Simulation summary

Au substituting for Si at the Σ5 (210)[001] symmetric tilt grain boundary in diamond-cubic Si, substituting on the most open Si site, charge 0, one solute atom per 0.99 nm² | r2SCAN (remark: not checked against measurements) | dopant or impurity segregation energy, bulk Si substitutional site as zero (negative if trapped) -0.37 eV